{"compound": "hydroxylated α-cristobalite SiO2(101) (single silanols, 4.9 OH/nm²)", "system": "band of the Si-O stretch of O bonded to Hf and Si (mixed with the Hf-O stretch of O bonded to Hf and Si; one mode per cell) at the reacting site before the step O-Hf(NEtMe)(OH)2* + H2O → O-Hf(OH)3* + HNEtMe (earlier: Hf(NEtMe)4 binds at O-H and loses NEtMe as HNEtMe, then H2O replaces the grafted group's NEtMe with OH, releasing HNEtMe (twice)), 1.6 nm² cell", "method": "DFT (PBEsol)", "remark": "such values missed their lab check in r2SCAN+rVV10", "harm. freq. [1/cm]": 1027}
{"compound": "amorphous HfO2 slab bearing 6.7 OH per square nanometer of surface", "system": "band of the bend of OH bonded to Hf (mixed with the bend of OH bonded to two Hf; Hf-O stretch of OH bonded to two Hf; the lower in wavenumber of 2 such; one mode per cell), 1.2 nm² cell", "method": "DFT (PBEsol)", "remark": "such values missed their lab check in r2SCAN+rVV10; one small patch, and a learned potential made the glass", "harm. freq. [1/cm]": 525}
{"compound": "cubic AsB", "space_group": "F-43m", "system": "C substituting for As next to C substituting for As, charge 0, Cs symmetry, local vibrational mode: the 8th highest of 12 found about its light atoms, in a phonon gap", "method": "r2SCAN meta-GGA", "remark": "its lab check passed, but had no case like this; the structure may be metastable in r2SCAN; a nearby empty level may soften the modes too much; further local modes may be missing", "harm. freq. [1/cm]": 421, "harmonic frequency with both ¹²C atoms of the defect replaced by ¹³C [1/cm]": 415}
{"compound": "A-type La2O3", "system": "C substituting for La, charge +1, at a 4-fold site of O, 4-fold site of O and a 4-fold site of O, C1 symmetry, local vibrational mode: the highest of 6", "method": "PBEsol at r2SCAN's lattice", "remark": "its lab check passed, but had no case like this; the structure may be metastable in r2SCAN", "harm. freq. [1/cm]": 1347}
{"compound": "β-Si3N4(0001) functionalized with NH2 at 6.0/nm² and NH at 6.0/nm²", "system": "band of the scissor of NH2 bonded to Si (2 modes per cell) at the reacting site after the step N-H* + RuCp2 → N-Ru(C5H5)* + CpH, 1.5 nm² cell", "method": "rev-vdW-DF2", "remark": "such values missed their lab check in r2SCAN+rVV10; the product may have lower forms", "intensity-weighted harmonic frequency ΣI_iω_i/ΣI_i [1/cm]": 1453}
{"compound": "wurtzite GaN", "space_group": "P63mc", "system": "As on N's site next to B on Ga's site, charge +2, C1 symmetry, local vibrational mode: the 2nd highest of 8", "method": "PBEsol at r2SCAN's lattice", "harm. freq. [1/cm]": 897}
{"compound": "clean Ir(111) surface", "system": "band of the symmetric Ru-O stretch of O bonded to Ir and Ru (one mode per cell) at the reacting site after the step RuO4 → RuO3* + O*, 1.0 nm² cell", "method": "DFT (PBEsol)", "remark": "such values missed their lab check in r2SCAN+rVV10; the product may have lower forms", "harm. freq. [1/cm]": 691}
{"compound": "clean Mo(110) surface", "system": "band of the symmetric C-H stretch of CH3 bonded to N (one mode per cell) at the reacting site after the step NMe2* → MeN=CH2* + H* (earlier: NMe2 is adsorbed alone), 1.1 nm² cell", "method": "rev-vdW-DF2", "remark": "such values missed their lab check in r2SCAN+rVV10; the product may have lower forms", "harm. freq. [1/cm]": 2894}
{"compound": "clean Co(0001) surface", "system": "band of the Co-S stretch of S bonded to C and three Co (mixed with the motion of the slab's own bonds; the lower in wavenumber of 2 such; one mode per cell) at the reacting site after the step EtSH → SEt* + H* (EtSH dissociates at a bond to H), 0.8 nm² cell", "method": "rev-vdW-DF2", "remark": "such values missed their lab check in r2SCAN+rVV10; the product may have lower forms", "harm. freq. [1/cm]": 326}
{"compound": "clean Ru(0001) surface", "system": "gain peak (mostly the umbrella of CH3 bonded to Si; the lower in wavenumber of 2 such) in the infrared difference spectrum (after less before, reacting groups only, field normal to the surface, 20 cm-1 line width) of the step SiMe3* → SiMe2* + Me* (earlier: SiMe3(NMe2) dissociates at its bond to NMe2), 1.0 nm² cell", "method": "r2SCAN+rVV10", "remark": "such values missed their lab check in r2SCAN+rVV10; the product may have lower forms", "harm. freq. [1/cm]": 1230}
{"compound": "2×1-reconstructed (100) face of silicon with one hydrogen atom chemisorbed on every dimer atom", "system": "band of the bend of SiH bonded to three Si (4 modes per cell) at the reacting site after the step Si-H* + CoCp2 → Si-C5H5* + CoH(C5H5), 1.2 nm² cell", "method": "r2SCAN+rVV10", "remark": "the product may have lower forms", "intensity-weighted harmonic frequency ΣI_iω_i/ΣI_i [1/cm]": 627, "harmonic frequency ω of the deuterated analog (D for H) [1/cm]": 461}
{"compound": "ordered Hf0.5Zr0.5O2", "space_group": "Pc", "system": "H in an interstitial position next to La substituting for Zr, polar orthorhombic phase, Hf and Zr in alternate (001) planes, charge -2, C1 symmetry, local vibrational mode: the 2nd highest of 3", "method": "r2SCAN meta-GGA", "harm. freq. [1/cm]": 1182, "ω_harm (96-site cell, 1 k-point) [1/cm]": 1195, "harmonic frequency with the defect's H replaced by D [1/cm]": 864}
{"compound": "monoclinic O2Zr", "system": "Ta substituting for Zr next to Si substituting for Zr, charge +1, C1 symmetry, local vibrational mode: the 2nd highest of 2, mainly a stretch of O-Si", "method": "PBEsol at r2SCAN's lattice", "remark": "its lab check passed, but had no case like this", "harm. freq. [1/cm]": 837}
{"compound": "amorphous InGaZnO4 slab bearing 6.9 OH per square nanometer of surface", "system": "band of the O-H stretch of weakly hydrogen-bonded OH bonded to Ga (one mode per cell) at the reacting site before the step O-H* + TiCl4 → O-TiCl3* + HCl, 1.2 nm² cell", "method": "rev-vdW-DF2", "remark": "such values missed their lab check in r2SCAN+rVV10; one small patch, and a learned potential made the glass", "harm. freq. [1/cm]": 3661}
{"compound": "surface-hydroxylated α-Al2O3(0001) with bridge-bonded OH at an areal density of 15.3 nm⁻²", "system": "band of the wag of CH2 bonded to C and Si (mixed with the rock of CH3 bonded to C; twist of CH2 bonded to C and Si; 2 modes per cell) at the reacting site after the step O-H* + Si(nPr)Cl3 → O-Si(nPr)Cl2* + HCl, 1.4 nm² cell", "method": "r2SCAN+rVV10", "remark": "such values missed their lab check in r2SCAN+rVV10; the product may have lower forms", "intensity-weighted harmonic frequency ΣI_iω_i/ΣI_i [1/cm]": 1217, "harmonic frequency ω of the deuterated analog (D for H) [1/cm]": 1009}
{"compound": "zircon-type HfO4Si", "system": "Hf-site vacancy next to F substituting for O, charge -1, C1 symmetry, local vibrational mode: the 3rd highest of 3 found about its light atoms, in a phonon gap", "method": "PBEsol at r2SCAN's lattice", "remark": "its lab check passed, but had no case like this; may lie within the host's longitudinal optical band", "harm. freq. [1/cm]": 705}
{"compound": "2H-Se2W", "system": "Se-site vacancy next to P substituting for Se, 2H polytype, at the measured lattice, charge -1, C1 symmetry, local vibrational mode: the highest of 3", "method": "HSE06 hybrid DFT", "harm. freq. [1/cm]": 382}
{"compound": "hydroxylated anatase TiO2(001) with 4.7 terminal OH groups per nm²", "system": "band of the bend of OH bonded to Ti (mixed with the Ti-O stretch of OH bonded to Ti; the 4th highest in wavenumber of 4 such; one mode per cell), 1.3 nm² cell", "method": "r2SCAN+rVV10", "remark": "such values missed their lab check in r2SCAN+rVV10; the real surface's full reconstruction is left out; less sure, as it couples to atoms that were held", "harm. freq. [1/cm]": 617}
{"compound": "clean Cu(111) surface", "system": "band of the antisymmetric deformation of CH3 bonded to Si (mixed with the antisymmetric deformation of CH3 bonded to N; umbrella of CH3 bonded to N; 7 modes per cell) at the reacting site after the step SiMe3(NMe2) → SiMe3* + NMe2*, 0.9 nm² cell", "method": "DFT (PBEsol)", "remark": "such values missed their lab check in r2SCAN+rVV10; the product may have lower forms", "intensity-weighted harmonic frequency ΣI_iω_i/ΣI_i [1/cm]": 1362}
{"compound": "zinc-blende CdTe", "system": "H in an interstitial position next to Ag substituting for Cd, charge 0, C3v symmetry, local vibrational mode: the 2nd highest of 2, a bend or wag of H across its bonds to Te and Ag, 2-fold degenerate", "method": "r2SCAN meta-GGA", "harm. freq. [1/cm]": 394, "ω_harm (64-site cell, 1 k-point) [1/cm]": 392}
{"compound": "dimerized 2×1 (100) surface of Si0.5Ge0.5 with one hydrogen atom chemisorbed on each dimer atom", "system": "band of the Si-H stretch of SiH bonded to Ge and two Si (mixed with the Si-H stretch of SiH bonded to two Ge and Si; Si-H stretch of SiH bonded to three Ge; one mode per cell), 1.2 nm² cell", "method": "DFT (PBEsol)", "remark": "one random arrangement of the alloy", "harm. freq. [1/cm]": 2092}
{"compound": "wurtzite OZn", "system": "Li in an interstitial position next to Ag substituting for Zn, charge 0, Cs symmetry, local vibrational mode: the 2nd highest of 6", "method": "RPBE at r2SCAN's lattice", "remark": "its lab check passed, but had no case like this; may lie within the host's longitudinal optical band", "harm. freq. [1/cm]": 613}
{"compound": "Ga2O3(010) (β phase, clean surface)", "system": "gain peak (mostly the antisymmetric deformation of CH3 bonded to N) in the infrared difference spectrum (after less before, reacting groups only, field normal to the surface, 20 cm-1 line width) of the step SiMe3(NMe2) → SiMe3* + NMe2*, 1.4 nm² cell", "method": "r2SCAN+rVV10", "remark": "such values missed their lab check in r2SCAN+rVV10; the product may have lower forms", "harm. freq. [1/cm]": 1504}